DFT results

According to rev-vdW-DF2, the reaction Ti(N(CH3)2)3(Cp)* → Ti(N(CH3)2)3* + (Cp)* on Al-terminated Al3Ti(110) (remark: the barrier may be too low, as DFT didn't follow the whole path; DFT didn't follow the whole path) has a Ti-C distance in the transition state (breaking bond) of 3.38 Å, a magnitude of the transition state's imaginary frequency (rigid slab) of 46 cm-1, a net Bader charge on the adsorbate in the transition state of -0.82 e and a zero-point correction to the forward barrier of -0.11 eV. According to rev-vdW-DF2, Ti(CH3)Cl2* → TiCl2* + CH3* on TiSi2(021) (C49, Si-term., a < c < b) has a Ti-C distance in the transition state (breaking bond) of 3.02 Å, a magnitude of the transition state's imaginary frequency (rigid slab) of 28 cm-1, a net Bader charge on the adsorbate in the transition state of -0.37 e and a zero-point correction to the forward barrier of -0.03 eV.